Simulation summary

[DFT-r2SCAN] Sc4Hf3O12 in P1: volume = 11.6 Å³ per atom
[r2SCAN+U+rVV10] AgV2Br6 in #162: interband contribution to ε_2 at 0.5 eV = 1.3, interband contribution to ε_2 at 0.75 eV = 1.2, interband contribution to ε_2 at 1 eV = 0.72, interband contribution to ε_2 at 1.25 eV = 0.54, interband contribution to ε_2 at 1.5 eV = 0.94, interband contribution to ε_2 at 2 eV = 0.24